First-principles data

Q: What does r2SCAN+U give for monoclinic Gd2MoO6?
A: The thermal-conductivity-weighted median phonon mean free path Λ50 at 300 K (Boltzmann transport, r2SCAN with Hubbard U) is 25.8 nm, the Γ_4ph/Γ_total of heat-carrying phonons at 300 K (r2SCAN+U, BTE) is 4.6 % and the normalised phonon thermal conductivity κph/κph,bulk at grain size d = 50 nm and T = 300 K (r2SCAN+U) is 70.3 %.

Q: What does r2SCAN+U give for CuMg2V2O8 (P21/c)?
A: The thermal-conductivity-weighted median phonon mean free path Λ50 at 300 K (Boltzmann transport, r2SCAN with Hubbard U) is 55.1 nm and the Γ_4ph/Γ_total of heat-carrying phonons at 300 K (r2SCAN+U, BTE) is 6.8 %.

Q: What does r2SCAN+U give for CoTi2O5 (No. 63)?
A: The thermal-conductivity-weighted median phonon mean free path Λ50 at 300 K (Boltzmann transport, r2SCAN with Hubbard U) is 57.4 nm, the Γ_4ph/Γ_total of heat-carrying phonons at 300 K (r2SCAN+U, BTE) is 7.6 % and the normalised phonon thermal conductivity κph/κph,bulk at grain size d = 50 nm and T = 300 K (r2SCAN+U) is 51.9 %.

Task: estimate the r2SCAN+U result for CaMnB2O5 (No. 14).
Answer: thermal-conductivity-weighted median phonon mean free path Λ50 at 300 K (Boltzmann transport, r2SCAN with Hubbard U) 17.3 nm and Γ_4ph/Γ_total of heat-carrying phonons at 300 K (r2SCAN+U, BTE) 12.0 %

Q: What does r2SCAN+U give for ScCr(BO3)2 (No. 148)?
A: The thermal-conductivity-weighted median phonon mean free path Λ50 at 300 K (Boltzmann transport, r2SCAN with Hubbard U) is 53.3 nm and the Γ_4ph/Γ_total of heat-carrying phonons at 300 K (r2SCAN+U, BTE) is 3.2 %.

Q: What does r2SCAN+U give for LiNbO3-type MnTiO3?
A: The thermal-conductivity-weighted median phonon mean free path Λ50 at 300 K (Boltzmann transport, r2SCAN with Hubbard U) is 39.6 nm and the Γ_4ph/Γ_total of heat-carrying phonons at 300 K (r2SCAN+U, BTE) is 5.4 %.

Task: estimate the r2SCAN+U result for double perovskite NiMnSc2O6.
Answer: thermal-conductivity-weighted median phonon mean free path Λ50 at 300 K (Boltzmann transport, r2SCAN with Hubbard U) 21.3 nm, Γ_4ph/Γ_total of heat-carrying phonons at 300 K (r2SCAN+U, BTE) 13.0 % and normalised phonon thermal conductivity κph/κph,bulk at grain size d = 50 nm and T = 300 K (r2SCAN+U) 67.3 %

Task: estimate the r2SCAN+U result for wolframite NiWO4.
Answer: thermal-conductivity-weighted median phonon mean free path Λ50 at 300 K (Boltzmann transport, r2SCAN with Hubbard U) 37.9 nm and Γ_4ph/Γ_total of heat-carrying phonons at 300 K (r2SCAN+U, BTE) 4.0 %